Computed values

Zr4Ag3In (No. 123)
functional: SevenNet-0 (machine-learned potential)
formation energy: -0.1 eV per atom

PbZn3TeS3 (No. 6)
functional: r2SCAN
formation energy: -0.7 eV per atom

La4Pt2Cu5Ag (No. 42)
functional: WC
remark: doubtful: it includes the strain energy of another functional's geometry
formation energy: -0.4 eV per atom

In2TiH6 (No. 12)
functional: LDA
remark: doubtful: it includes the strain energy of another functional's geometry
formation energy: 0.1 eV per atom

calcium trisulfide (No. 41)
functional: BEEF-vdW
formation energy: -1.1 eV per atom

Zn2SnSiSb4 (No. 82)
functional: PBEsol
formation energy: 0.0 eV per atom

VPt2Al (No. 225)
functional: LDA
remark: doubtful: it includes the strain energy of another functional's geometry
formation energy: -0.6 eV per atom

CoRh3Fe2Ga2 (No. 69)
functional: r2SCAN
formation energy: -0.4 eV per atom

BaPtGa (No. 187)
functional: BLYP
formation energy: -1.0 eV per atom

MgCdSi2Sb4 (I-4)
functional: PET-OMat-S (machine-learned potential)
formation energy: 0.0 eV per atom

CaPdGeSi2 (I4mm)
functional: LDA
formation energy: -0.6 eV per atom

InGaAl2P4 (Amm2)
functional: PBEsol
formation energy: -0.4 eV per atom

MgZnP (No. 12)
functional: r2SCAN
formation energy: -0.4 eV per atom

Pd4TeSe7 (No. 156)
functional: PET-OMAD-S (machine-learned potential)
formation energy: -0.3 eV per atom

GeNb3C3Sn (No. 160)
functional: PBEsol
formation energy: 0.4 eV per atom

Zn6InSn (No. 187)
functional: r2SCAN
formation energy: 0.2 eV per atom